[MACE-MPA-0 (machine-learned potential)] BiAsAl2O6 (space group Pm): ΔE_mix vs. R3m BiAlO3 and R3m AsAlO3 = 7.353 meV per atom